According to DD-RSH-CAM, Al$_{5}$Sb$_{3}$Te$_{3}$ [Pmm2, No. 25] has a computed smallest direct gap of 1.573 eV.

According to GGA-PBEsol, IrTiLiSi [F$\bar{4}$3m, No. 216] has an electron effective mass of 0.68 m_e.

According to BEEF-vdW, MgCoV$_{2}$ [F$\bar{4}$3m, No. 216] has a lowest zone-centre optic mode frequency (negative when imaginary) of 177.2 cm^-1.

At the GGA-PBEsol level, BaHOBr [P6$_{3}$mc, No. 186] (in the unit cell of SrHOBr) shows a K$_{0}$ of 57 GPa.

According to EAM (force field), CuAuPt$_{4}$Co$_{2}$ [P4mm, No. 99] (ε$_{biax}$ = +3% in the (110) plane, all other strains zero) has a ΔE vs. the undeformed cell of 32.09 meV per atom and a mean in-plane stress σ$_{∥}$ (positive = tensile) of 11.74 GPa.

According to GAM, BiGaO [R$\bar{3}$m, No. 166] (remark: doubtful: it includes the strain energy of another functional's geometry) has an E$_{f}$ of -0.6 eV atom⁻¹.

At the MACE-MPA-0 (machine-learned potential) level, Al$_{3}$Ru$_{4}$Ti [Cmcm, No. 63] shows a modulus of rigidity (Hill average) of 114.5 GPa, a Young's modulus (Voigt–Reuss–Hill average) of 287.0 GPa, a maximum zone-centre phonon frequency ω$_{max}$ of the modelled cell of 322.1 cm^-1, an energy relative to the I4/mmm ordering of 12.95 meV per atom, a Hill-averaged Poisson ratio of 0.253 and a longitudinal sound speed in the polycrystalline material of 6.602 km s⁻¹.

According to r²SCAN, Ga$_{3}$In$_{2}$N$_{3}$Sb$_{2}$ [R3m, No. 160] has a V/N of 19 Å³/atom.